DFT results

Q: What does HSE give for an Ir dopant on an Al site (Ir_Al) in ordered AlSb0.75As0.25 [P-43m] (atomically ordered alloy)?
A: The shortest Ir–As bond length, q = +1 is 2.42 Å, the magnitude of the Ir displacement from its lattice site for defect charge +1 is 0.17 Å, the shortest Ir–As bond length, q = 0 is 2.42 Å, the magnitude of the Ir displacement from its lattice site for defect charge 0 is 0.29 Å, the shortest Ir–As bond length, q = -1 is 2.43 Å and the magnitude of the Ir displacement from its lattice site for defect charge -1 is 0.25 Å.